DFT-PBEsol gives CaPt2AlSi (P4/nmm, #129) a lowest optical phonon at the zone centre (negative if imaginary) of 57.64 cm⁻¹.
DFT (r2SCAN) predicts that Li2MgCdAs2 (P-4m2, #115) has a lowest optical phonon at the zone centre (negative if imaginary) of 88.65 cm⁻¹.
SevenNet-l3i5 (machine-learned potential) predicts that NiPt2PdSi4 (Pm) has a lowest optical phonon at the zone centre (negative if imaginary) of 37.60 cm⁻¹.
PET-MAD-S 1.6 (machine-learned potential) predicts that AuZn5 (F-43m, #216) has a lowest optical phonon at the zone centre (negative if imaginary) of -50.76 cm⁻¹.
hybrid DFT (HSE06) predicts that SrMg4Ge3 (P4/mmm, #123) has a lowest optical phonon at the zone centre (negative if imaginary) of 63.10 cm⁻¹.
PET-MAD-S 1.6+D3(BJ) (machine-learned potential) gives CaSrSTe (R3m, #160) a lowest optical phonon at the zone centre (negative if imaginary) of 110.2 cm⁻¹.
PET-OMAD-S (machine-learned potential) gives Zr3InN (Pm-3m, #221) a lowest optical phonon at the zone centre (negative if imaginary) of 135.5 cm⁻¹.
DFT-PBEsol gives LaFe2Zn2C (P4/mmm, #123) a lowest optical phonon at the zone centre (negative if imaginary) of 128.7 cm⁻¹.
DFT (LDA) predicts that VPd3 (P6_3/mmc, #194) has a lowest optical phonon at the zone centre (negative if imaginary) of 68.64 cm⁻¹.
DFT (r2SCAN) predicts that Pd2CuSn (P4/mmm, #123) (P = 4 GPa) has a lowest optical phonon at the zone centre (negative if imaginary) of 102.5 cm⁻¹.
PET-OMat-S (machine-learned potential) predicts that Zr3Nb3Ir2 (Pmm2, #25) has a lowest optical phonon at the zone centre (negative if imaginary) of 102.4 cm⁻¹.
EAM (force field) predicts that PdAg6 (R-3m) has a lowest optical phonon at the zone centre (negative if imaginary) of 67.47 cm⁻¹.
DFT (r2SCAN) predicts that Sc3GaN4 (P-6m2, #187) has a lowest optical phonon at the zone centre (negative if imaginary) of 146.4 cm⁻¹.
DFT (r2SCAN) predicts that LaNbB4 (P6/mmm, #191) has a lowest optical phonon at the zone centre (negative if imaginary) of 145.7 cm⁻¹.
hybrid DFT (HSE06) predicts that Ba2InO4 (I4/mmm, #139) has a lowest optical phonon at the zone centre (negative if imaginary) of 77.94 cm⁻¹.
DFT-PBEsol predicts that InGaBi2 (P3m1, #156) has a lowest optical phonon at the zone centre (negative if imaginary) of 20.32 cm⁻¹.